Simulation summary

* Fm-3m Al(100) on I4/mcm TlInSe2(110): r²SCAN+rVV10 with HSE06 band edges (remark: this method failed a lab check: a barrier's change between two metals on one substrate) Schottky barrier Φn 0.236 eV, Schottky barrier Φp 0.712 eV